CdHg₂Zn₂S₅ (C222₁, no. 20), lattice parameters set to MgHg₂Zn₂S₅ values by DFT-PBEsol => hole conductivity effective mass (directional harmonic mean) 0.207 m_e
Ti2GeSiO8 (I-4), on the lattice of Hf2GeSiO8 by DFT-PBEsol (remark: doubtful) => hole conductivity effective mass (directional harmonic mean) 1.707 m_e
C8H20AuF6N4P (C2/m), at 4 GPa by rVV10 (remark: doubtful) => hole conductivity effective mass (directional harmonic mean) 2.507 m_e
C6H22Br4N2Sn (P-1), at 4 GPa by EV93 => hole conductivity effective mass (directional harmonic mean) 2.423 m_e
Na₂HgSnSe₄ (I-42m, no. 121) by DFT-HSE06 (remark: doubtful) => hole conductivity effective mass (directional harmonic mean) 0.723 m_e
K₂BrI (P4/mmm, no. 123) by DFT-PBEsol => hole conductivity effective mass (directional harmonic mean) 1.062 m_e, arithmetic mean of the Voigt and Reuss shear moduli 7.03 GPa, modulus of elasticity (Hill average) 18.03 GPa, C11 22.87 GPa, C12 14.48 GPa
Li2HgGeS3Se (P1), P1 order with 50% unlike pairs by DFT-r2SCAN (remark: doubtful) => hole conductivity effective mass (directional harmonic mean) 0.591 m_e
SnO₂ (P6₂22, no. 180) by rev-vdW-DF2 (remark: doubtful) => hole conductivity effective mass (directional harmonic mean) 5.564 m_e
AgHg₂ScSe₂S₂ (P1, no. 1) by DFT-PBEsol (remark: doubtful) => hole conductivity effective mass (directional harmonic mean) 1.179 m_e
K2HgSnS4 (C2) by rSCAN => hole conductivity effective mass (directional harmonic mean) 2.009 m_e
C6H8FNSe2 (P41) by r2SCAN+D3(BJ)-ATM => hole conductivity effective mass (directional harmonic mean) 2.571 m_e
InGa₃P₄ (P3m1, no. 156), biaxially strained by -3% in the (10-10) plane by GAM => hole conductivity effective mass (directional harmonic mean) 0.381 m_e
HgCoC₄N₄Se₄ (I-4, no. 82) by DFT-PBEsol (remark: doubtful: it relaxed to a cell whose proportions differ from the given one's by over 8%) => hole conductivity effective mass (directional harmonic mean) 2.224 m_e, max. atomic spin moment ms 2.250 μB
Mg₂Pb₃SSe₄ (R3m, no. 160) by DFT-r2SCAN => hole conductivity effective mass (directional harmonic mean) 1.137 m_e
Ag₂ZnSiSSe₃ (Cm, no. 8) by DFT-r2SCAN (remark: doubtful) => hole conductivity effective mass (directional harmonic mean) 0.575 m_e
KAg₃HfTe₄ (P-43m, no. 215) by AM05 => hole conductivity effective mass (directional harmonic mean) 0.532 m_e, C11 38.26 GPa, C12 22.22 GPa, C44 -2.76 GPa
BaZrO₃ (P2₁/m, no. 11) by DFT-r2SCAN (remark: doubtful) => hole conductivity effective mass (directional harmonic mean) 3.892 m_e
Ba2AlNbO6 (Fm-3m), +1% biaxial strain in the (111) plane by DFT-r2SCAN (remark: doubtful: the result may have an error that comes from the set-up or the analysis) => hole conductivity effective mass (directional harmonic mean) 1.320 m_e
CaClI (C2/m) by HSE06+D3(BJ) (remark: doubtful) => hole conductivity effective mass (directional harmonic mean) 1.231 m_e
CdP2 (Pna21), +1% biaxial strain in the (100) plane by DFT-r2SCAN => hole conductivity effective mass (directional harmonic mean) 0.582 m_e, energy difference ΔE with respect to the unstrained lattice 1.214 meV/atom, average in-plane stress (tensile positive) 0.955 GPa
Zr₂SnSSe₅ (P3m1, no. 156) by DFT (LDA) (remark: doubtful: the gap is so narrow that the bands may be inverted) => hole conductivity effective mass (directional harmonic mean) 0.260 m_e
Al₂TaNbO₈ (P-1, no. 2) by DFT-r2SCAN (remark: doubtful) => hole conductivity effective mass (directional harmonic mean) 1.677 m_e
TlInF2 (Amm2) by optB88-vdW => hole conductivity effective mass (directional harmonic mean) 0.800 m_e
CaB₂Te₄ (I4/m, no. 87) by DFT-r2SCAN => hole conductivity effective mass (directional harmonic mean) 0.562 m_e